{"formula": "near-interface V_O, monoclinic ZrO2(001) on amorphous SiO2", "case": "0.6 Å into the amorphous SiO2 from interface 1, at a site bonded to 1 Si + 1 Zr", "xc": "DFT-HSE06", "remark": "one site in one model; a metastable level; this method missed its lab check", "vertical charge-transition level from +2 to +1, measured from the m-ZrO2 valence-band maximum [eV]": 5.29, "lattice relaxation energy following the vertical +2 → +1 transition [eV]": 0.80, "vertical charge-transition level from +1 to +2, measured from the m-ZrO2 valence-band maximum [eV]": 3.35, "lattice relaxation energy following the vertical +1 → +2 transition [eV]": 1.14, "offset ΔQ of the potential energy minima in the configuration coordinate diagram, +2/+1 [amu^½ Å]": 2.6}